Simulation summary

Calculations on rhombohedral HfSH2 (R3m) with GGA-PBEsol (remark: without LO-TO splitting) yield a highest zone-center phonon of 1462 cm⁻¹.